Task: estimate the r2SCAN with HSE06 band edges result for a MgCu2/AlSb(001) stack (remark: this method failed its lab check).
Answer: electron barrier height 0.76 eV and hole barrier height 0.81 eV

Q: What does r2SCAN+rVV10 with dielectric-dependent hybrid r2SCAN band edges give for BeTe(110) deposited on CuGaSe2(110), coincidence cell 3 (remark: this method missed its lab check)?
A: The valence-band offset (film minus the substrate) is -0.14 eV and the conduction-band offset (film minus the substrate) is 1.26 eV.